Simulation summary

formula; case; functional; remark; result
amorphous SiO2 with 4.1 OH per nm², carrying the product of O-H* + Ru(acac)2(CO)2 → O-Ru(acac)(CO)2* + Hacac; reaction Ru(acac)(CO)2* + H2 → RuH(CO)2* + Hacac, 1.45 nm² supercell, gas pressure 10 Pa; transition-state theory on optB88-vdW//r²SCAN+rVV10; "not checked against measurements; one patch of a glass that a learned potential made; the precursor's own reaction is doubtful; the slab has a lower form"; "log10(net TOF / s⁻¹) at 150 °C, without competing reactions -3.1; log10(net TOF / s⁻¹) at 250 °C, without competing reactions -2.1; log10(net TOF / s⁻¹) at 350 °C, without competing reactions -0.8; log10(net TOF / s⁻¹) at 450 °C, without competing reactions -0.1"
bare Ru(10-10); inhibitor layer of aniline (bound by aniline → C6H6N* + ½ H2), 0.92 nm² cell, 1.1 molecules per nm²; r²SCAN+rVV10; this form may be reached only by further steps; "average length of the N–Ru bonds anchoring the molecules to the surface 2.12 Å; average length of the C–Ru bonds anchoring the molecules to the surface 2.19 Å; average Bader partial charge of the largest surface-bound fragment of a molecule -0.75 e; change in the surface-normal dipole moment per cell compared with the uninhibited surface, positive if its positive end is on the vacuum side 0.53 e Å"
amorphous HfO2 with 6.7 OH per nm²; "reaction [C6H6N]* + GaCl3 → Cl* + [C6H6N]GaCl2 at a full inhibitor layer of aniline (bound by aniline + OH* → C6H6N* + H2O; 4.2 per nm²), less one molecule per cell,, 1.19 nm² cell"; HSE06-D3(BJ)//r²SCAN+rVV10; "not checked against measurements; in the adsorbed product the ligand only bridges to the surface; one patch of a glass that a learned potential made"; ΔE, separated reactants → adsorbed products -1.07 eV
clean copper (110) surface; "reaction C4H9S* → C4H9* + S* at a full inhibitor layer of butanethiol (bound by BuSH → C4H9S* + ½ H2; 5.6 per nm²), surface cell area 1.08 nm²"; r²SCAN+rVV10; "this method missed its lab check on layers' densities and losses; other bonds change too"; energy barrier to reaction 0.99 eV
TiN(111) + 1 ML O (next-layer N sites) + 1/3 ML H (on O); reaction Ru(C6H6)(chd) → Ru(C6H6)* + chd (Ru(C6H6)(chd) = (benzene)(1,3-cyclohexadiene)ruthenium), 0.93 nm² supercell, gas pressure 10 Pa; transition-state theory on r²SCAN+rVV10; "this method missed its lab check on sticking probabilities; a structure isn't fully relaxed; crowded by its periodic images; its electronic state is in doubt; with estimated vibrations"; "log10(net TOF / s⁻¹) at 150 °C, without competing reactions -21.9; log10(net TOF / s⁻¹) at 250 °C, without competing reactions -17.8; log10(net TOF / s⁻¹) at 350 °C, without competing reactions -15.0; log10(net TOF / s⁻¹) at 450 °C, without competing reactions -12.9"
clean tungsten (110) surface; "reaction HfCl4 → HfCl3* + Cl* at a full inhibitor layer of octylphosphonic acid (bound by OctPO3H2 → PC8H18O3* + ½ H2; 5.4 per nm²), 1.48 nm² supercell, gas pressure 10 Pa"; transition-state theory on optB88-vdW//r²SCAN+rVV10; "not checked against measurements; a higher saddle may lie on the way; from a constrained structure, not a true saddle; includes a rearrangement of the surface; the inhibitors move aside, over an unknown barrier; with estimated vibrations"; "Arrhenius parameter Ea for the rate constant from the adsorbed state at 250 °C 2.57 eV; common logarithm of the forward reaction rate coefficient (per second, from the adsorbed state) at 250 °C -13.5; log10 of the reactive sticking probability at 250 °C -24.8"